Compound; Symmetry; Functional; Remark; ω_max(Γ) [1/cm]
ZrNb2CrC4; R3m; PET-OMat-S (machine-learned potential); without LO-TO splitting; 636
Co2Pt2Ni3; I4/mmm; EAM (force field); without LO-TO splitting; 296
CoPTe; P2_1/c; PET-OMat-S (machine-learned potential); without LO-TO splitting; 374
MnFe2Ge; F-43m; r²SCAN; "doubtful; without LO-TO splitting"; 279
ordered Cd0.75Hg0.25S0.5Te0.5; P3m1; Stillinger-Weber (force field); without LO-TO splitting; 349
Mo2CoNi2Si4; P-3m1; SevenNet-l3i5 (machine-learned potential); without LO-TO splitting; 438
La3RuSn; P21/m; MACE-MPA-0 (machine-learned potential); without LO-TO splitting; 147
Ca3Au2AgIn3; P-62m; PET-OMat-S (machine-learned potential); without LO-TO splitting; 179